AcRhPO (space group P4/nmm) by r²SCAN => N(EF) with SOC 0.30 per eV per atom
InBaTeO₆ (space group #149) by r²SCAN => N(EF) with SOC 0.68 per eV per atom
Pt₇Ge₂Sb (space group #139) by r²SCAN => N(EF) with SOC 0.26 per eV per atom
PtNi (space group #166) by r²SCAN => N(EF) with SOC 0.64 per eV per atom, cohesive energy with SOC 4.96 eV/atom
Bi₂In₂K₃ (space group #71) by r2SCAN+rVV10 => N(EF) with SOC 0.24 per eV per atom
Cu₄PtPd₂ (space group #71) by r²SCAN => N(EF) with SOC 0.39 per eV per atom
yttrium platinum antimonide (space group #62) by r²SCAN => N(EF) with SOC 0.22 per eV per atom
ordered Hf₀.₅Ti₀.₅Mn₂ (space group #160) by r²SCAN => N(EF) with SOC 0.63 per eV per atom, cohesive energy with SOC 4.06 eV/atom
SnAu₅Ag (space group #15) by r²SCAN => N(EF) with SOC 0.26 per eV per atom
Ni2Pd3Pt3 (space group Pmmm) by r²SCAN => N(EF) with SOC 1.14 per eV per atom
Ir₆MoTi (space group #123) by r²SCAN => N(EF) with SOC 0.34 per eV per atom
germanium(II) telluride (space group #166) by r2SCAN+rVV10 => N(EF) with SOC 0.04 per eV per atom